Simulation summary

## HfZrO4 in Pc, Co on Hf's site, net spin 3 μB at charge -2 and 2 μB at charge -3
DFT (r2SCAN) results
remark: from an extrapolated curve; such values missed their lab check
lattice relaxation energy in charge state -3, starting from the relaxed structure of charge state -2: 0.89 eV
HR factor, q = -3, starting at the q = -2 geometry: 40

## alpha-quartz SiO2 in P3221, interstitial H, net spin 0 μB at charge +1 and 1 μB at charge 0
DFT (r2SCAN) results
remark: a lower electronic state was found; one charge is never the lowest (negative U); from an extrapolated curve; such values missed their lab check
lattice relaxation energy in charge state 0, starting from the relaxed structure of charge state +1: 3.94 eV

## beta-Ga2O3 in C2/m, no. 12, Ag_Ga center, on the Ga site with 6 O neighbours at a mean 2.00 Å, net spin 0 μB at charge +2 and 1 μB at charge +1
DFT (r2SCAN) results
remark: one charge would lose its carrier to a band; from an extrapolated curve; such values missed their lab check
lattice relaxation energy in charge state +2, starting from the relaxed structure of charge state +1: 0.58 eV
HR factor, q = +2, starting at the q = +1 geometry: 12

## Si-I, Pt_Si-Sn_Si, net spin 1 μB at charge +1 and 0 μB at charge 0
HISS results
remark: the spin is unsure; such values missed their lab check
lattice relaxation energy in charge state +1, starting from the relaxed structure of charge state 0: 0.17 eV
HR factor, q = +1, starting at the q = 0 geometry: 10
ħΩ (charge +1, +1/0 configuration coordinate): 16 meV
lattice relaxation energy in charge state 0, starting from the relaxed structure of charge state +1: 0.18 eV
HR factor, q = 0, starting at the q = +1 geometry: 11
ħΩ (charge 0, +1/0 configuration coordinate): 17 meV

## m-HfO2, Sn_Hf-V_O, on the O site with 3 Hf neighbours at a mean 2.08 Å, net spin 0 μB at charge 0 and 1 μB at charge -1
DD-r2SCAN results
remark: such values missed their lab check
lattice relaxation energy in charge state 0, starting from the relaxed structure of charge state -1: 1.03 eV
HR factor, q = 0, starting at the q = -1 geometry: 31
ħΩ (charge 0, 0/-1 configuration coordinate): 27 meV
lattice relaxation energy in charge state -1, starting from the relaxed structure of charge state 0: 1.11 eV
HR factor, q = -1, starting at the q = 0 geometry: 38
ħΩ (charge -1, 0/-1 configuration coordinate): 24 meV

## wurtzite GaN in P6_3mc, no. 186, Pt_Ga center, net spin 2 μB at charge +1 and 3 μB at charge 0
HISS results
remark: such values missed their lab check
lattice relaxation energy in charge state +1, starting from the relaxed structure of charge state 0: 0.59 eV
HR factor, q = +1, starting at the q = 0 geometry: 13
ħΩ (charge +1, +1/0 configuration coordinate): 39 meV
lattice relaxation energy in charge state 0, starting from the relaxed structure of charge state +1: 0.65 eV
HR factor, q = 0, starting at the q = +1 geometry: 14
ħΩ (charge 0, +1/0 configuration coordinate): 40 meV

## β-Si3N4, Mg_Si center, net spin 1 μB at charge -1 and 0 μB at charge -2
hybrid DFT (HSE06) results
remark: such values missed their lab check
lattice relaxation energy in charge state -1, starting from the relaxed structure of charge state -2: 0.75 eV
HR factor, q = -1, starting at the q = -2 geometry: 9.9
ħΩ (charge -1, -1/-2 configuration coordinate): 65 meV
lattice relaxation energy in charge state -2, starting from the relaxed structure of charge state -1: 0.92 eV
HR factor, q = -2, starting at the q = -1 geometry: 11
ħΩ (charge -2, -1/-2 configuration coordinate): 76 meV

## 4H-SiC, B_Si center, on the hexagonal site of Si, net spin 1 μB at charge 0 and 0 μB at charge -1
DD-r2SCAN results
remark: from an extrapolated curve; such values missed their lab check
lattice relaxation energy in charge state 0, starting from the relaxed structure of charge state -1: 0.72 eV
HR factor, q = 0, starting at the q = -1 geometry: 15

## m-ZrO2, F_i center, net spin 1 μB at charge 0 and 0 μB at charge -1, in a metastable form at charge 0
DD-r2SCAN results
remark: such values missed their lab check
lattice relaxation energy in charge state 0, starting from the relaxed structure of charge state -1: 1.44 eV
HR factor, q = 0, starting at the q = -1 geometry: 35
ħΩ (charge 0, 0/-1 configuration coordinate): 36 meV
lattice relaxation energy in charge state -1, starting from the relaxed structure of charge state 0: 1.68 eV
HR factor, q = -1, starting at the q = 0 geometry: 39
ħΩ (charge -1, 0/-1 configuration coordinate): 39 meV

## wurtzite AlN in P6_3mc, no. 186, Sn_Al center, net spin 1 μB at charge 0 and 0 μB at charge -1
HISS results
remark: one charge is never the lowest (negative U); such values missed their lab check
lattice relaxation energy in charge state 0, starting from the relaxed structure of charge state -1: 1.40 eV
lattice relaxation energy in charge state -1, starting from the relaxed structure of charge state 0: 1.58 eV

## zincblende Si0.5Ge0.5, B_i center, an ordered alloy, net spin 1 μB at charge 0 and 0 μB at charge -1, in a metastable form at charge 0
DD-r2SCAN results
remark: one charge is never the lowest (negative U); such values missed their lab check
lattice relaxation energy in charge state 0, starting from the relaxed structure of charge state -1: 0.25 eV
HR factor, q = 0, starting at the q = -1 geometry: 22
ħΩ (charge 0, 0/-1 configuration coordinate): 12 meV
lattice relaxation energy in charge state -1, starting from the relaxed structure of charge state 0: 0.33 eV
HR factor, q = -1, starting at the q = 0 geometry: 26
ħΩ (charge -1, 0/-1 configuration coordinate): 13 meV

## hexagonal CdSe, Ni_i center
hybrid DFT (HSE06) results
remark: a lower state may be missing; a charge may not be stable; unreliable, as a larger cell changes the relaxation energy greatly; this method missed its lab check on levels
dFC (electron capture, initial charge state +2): 0.40 eV

## diamond-cubic Ge in Fd-3m, no. 227, V_Ge-H_i, net spin 1 μB at charge -2 and 0 μB at charge -3
hybrid DFT (HSE06) results
remark: less sure for a partly filled level; such values missed their lab check
lattice relaxation energy in charge state -2, starting from the relaxed structure of charge state -3: 0.05 eV
HR factor, q = -2, starting at the q = -3 geometry: 3.9
ħΩ (charge -2, -2/-3 configuration coordinate): 13 meV
lattice relaxation energy in charge state -3, starting from the relaxed structure of charge state -2: 0.06 eV
HR factor, q = -3, starting at the q = -2 geometry: 4.0
ħΩ (charge -3, -2/-3 configuration coordinate): 14 meV

## InGaZnO4 in P2/m, no. 10, Hf_In-V_O, with its cations ordered, on the In site with 6 O neighbours at a mean 2.19 Å and the O site with 1 Ga + 3 In neighbours at a mean 2.15 Å, net spin 1 μB at charge +2 and 0 μB at charge +1, in a metastable form at charge +1
DFT (r2SCAN) results
remark: one charge is never the lowest (negative U); the pair isn't bound at some charges; such values missed their lab check
lattice relaxation energy in charge state +2, starting from the relaxed structure of charge state +1: 0.94 eV
HR factor, q = +2, starting at the q = +1 geometry: 47
ħΩ (charge +2, +2/+1 configuration coordinate): 16 meV
ħΩ (charge +1, +2/+1 configuration coordinate): 17 meV
photoluminescence linewidth at 0 K for recombination of a valence-band hole with the defect in charge state +1: 0.43 eV

## zincblende GaP, Ru_Ga center, net spin 1 μB at charge 0 and 2 μB at charge -1
DFT (r2SCAN) results
remark: the spin is unsure; such values missed their lab check
lattice relaxation energy in charge state 0, starting from the relaxed structure of charge state -1: 0.17 eV
HR factor, q = 0, starting at the q = -1 geometry: 8.6
ħΩ (charge 0, 0/-1 configuration coordinate): 18 meV
lattice relaxation energy in charge state -1, starting from the relaxed structure of charge state 0: 0.16 eV
HR factor, q = -1, starting at the q = 0 geometry: 8.3
ħΩ (charge -1, 0/-1 configuration coordinate): 18 meV

## A-La2O3, V_O center, on the O site with 4 La neighbours at a mean 2.39 Å, net spin 0 μB at charge +2 and 1 μB at charge +1, in a metastable form at charge +1
hybrid DFT (HSE06) results
remark: such values missed their lab check
lattice relaxation energy in charge state +2, starting from the relaxed structure of charge state +1: 1.08 eV
HR factor, q = +2, starting at the q = +1 geometry: 40
ħΩ (charge +2, +2/+1 configuration coordinate): 22 meV
lattice relaxation energy in charge state +1, starting from the relaxed structure of charge state +2: 1.12 eV
HR factor, q = +1, starting at the q = +2 geometry: 41
ħΩ (charge +1, +2/+1 configuration coordinate): 22 meV

## CuAu-I ordered InGaAs2 in P-4m2, As on In's site, net spin 0 μB at charge +2 and 1 μB at charge +1
DFT (r2SCAN) results
remark: such values missed their lab check
lattice relaxation energy in charge state +2, starting from the relaxed structure of charge state +1: 0.15 eV
HR factor, q = +2, starting at the q = +1 geometry: 8.8
ħΩ (charge +2, +2/+1 configuration coordinate): 16 meV
lattice relaxation energy in charge state +1, starting from the relaxed structure of charge state +2: 0.16 eV
HR factor, q = +1, starting at the q = +2 geometry: 9.2
ħΩ (charge +1, +2/+1 configuration coordinate): 16 meV